Calculated properties

[r2SCAN+D3(BJ)] IrO2 (Pa-3): enthalpy of formation = -0.9 eV atom⁻¹; vs experiment: IrO2 (P42/mnm): formation enthalpy = -249.4 kJ/mol
[PBE+D3(BJ)] Mo2SSe3 (P3m1): enthalpy of formation = -0.8 eV atom⁻¹